DFT results

formula, symmetry, system, functional, remark, result
hafnium nickel silicide (HfNiSi4), "R-3m, rhombohedral", -, MACE-MPA-0 (machine-learned potential), without LO-TO splitting, ω_max(Γ) 375 cm^-1
tantalum chromium vanadium nitride (Ta2CrV2N5), "P3m1, trigonal", +1% uniaxial strain along [0001], revPBE, -, DOS within ~0.2 eV of EF 0.252 states/eV per atom